Computed values

| Crystal | Space group | System | Functional | Remark | Result |
|---|---|---|---|---|---|
| Rb2TeO2F4 | I4/m | (101) surface, 5.1 Å film | HSE06 | - | mean NN distance 2.099 Å; film thickness (nucleus to nucleus) 3.004 Å; shortest interatomic distance 1.801 Å |
| In6GaBi2 | - | (001) thin film, thickness: approx. 8 Å, indexing: ordered cell, substitution: Mg for outermost In | PBEsol | - | mean NN distance 2.961 Å; vertical distance between the top and bottom atoms 4.967 Å; nearest-neighbour separation between a substitutional atom and the host film 2.877 Å |
| HfFe6Sn6 | P6/mmm, hexagonal | (10-11) face, 8.1 Å thick | PBEsol | not the ground state | mean NN distance 2.556 Å; film thickness (nucleus to nucleus) 7.061 Å; shortest interatomic distance 2.376 Å |
| Cs2Cd2SnTe4 | C2/m | (010) surface, 9.3 Å film | HSE06 | - | mean NN distance 3.011 Å; film thickness (nucleus to nucleus) 7.428 Å; shortest interatomic distance 2.679 Å |